Computed values

We ran r²SCAN+rVV10 on orthorhombic AgGe3Te4 in Imm2 and found that its density of states at the Fermi energy is 0.38 per eV per atom.
We ran r2SCAN on ZnSc2Se4 spinel and found that its mean Bader atomic volume of zinc is 15.1 Å^3, its mean Bader atomic volume of scandium is 10.7 Å^3 and its mean Bader atomic volume of selenium is 32.5 Å^3.
We ran r2SCAN on tetragonal Ca2AgGa6Sn in P-4m2 and found that its mean Bader atomic volume of calcium is 15.1 Å^3, its mean Bader atomic volume of silver is 23.0 Å^3, its mean Bader atomic volume of gallium is 21.5 Å^3 and its mean Bader atomic volume of tin is 25.9 Å^3.
When cubic ZnIr2Te4 in Fd-3m is calculated with r²SCAN + spin-orbit coupling, the valence-band spin-splitting energy is 0.00 meV, the valence-band spin-splitting constant is 0.00 eV Å, the spin-splitting energy ΔE (CB) is 0.00 meV and the linear spin-splitting coefficient of the conduction band is 0.00 eV Å.